Simulation summary

crystal & case & theory & remark & result \\
\hline
V_O with added H near the a-SiO$_{2}$/a-InGaZnO$_{4}$ interface (model 2) & 3.4 Å into the amorphous InGaZnO4 from interface 2 & HSE & one site in one model; a metastable level; the glass itself may hold the carrier; the passivant doesn't stay bonded at the defect; includes a wider rearrangement of the stack; this method missed its lab check & E(+2/+1) − E$_{V}$, with E$_{V}$ of amorphous InGaZnO$_{4}$ 1.76 eV \\
an O vacancy with added N near the interface of amorphous Al2O3 on amorphous InGaZnO4 & 2.0 Å into the amorphous Al2O3 from interface 2 & TASK & one site in one model; one charge is only metastable; the glass itself may hold the carrier; its depth differs with its charge; the same calculation in HSE06 missed its lab check & E(+3/+2) − E$_{V}$, with E$_{V}$ of amorphous InGaZnO$_{4}$ -0.35 eV \\